First-principles data

formula	system	method	remark	result
V_O near the a-SiO2/a-InGaZnO4 interface	3.1 Å into the amorphous InGaZnO4 from interface 2, at a site bonded to 1 Ga + 1 In + 1 Zn	HSE06	one site in one model; a metastable level; the glass itself may hold the carrier; not converged with the cell's size; a lower structure may be missing; this method missed its lab check	thermodynamic transition level ε(+2/+1) relative to the valence band maximum of amorphous InGaZnO4 2.44 eV; Ec − E(+2/+1), amorphous InGaZnO4 0.18 eV; thermodynamic transition level ε(+2/+1) relative to the valence band maximum of amorphous SiO2 3.61 eV; Ec − E(+2/+1), amorphous SiO2 3.86 eV
V_O near the a-Al2O3/a-InGaZnO4 interface	3.1 Å into the amorphous Al2O3 from interface 2, at a site bonded to 3 Al	r2SCAN	one site in one model; one charge is only metastable; the same calculation in HSE06 missed its lab check	thermodynamic transition level ε(+1/0) relative to the valence band maximum of amorphous InGaZnO4 2.71 eV